First-principles data

Be18Al2SiC11 in No. 164 / r²SCAN / enthalpy of formation: -0.26 eV atom⁻¹
Bi2ZnTiO6 in I4mm / r²SCAN+U / net spin moment: 0.00 μ_B/atom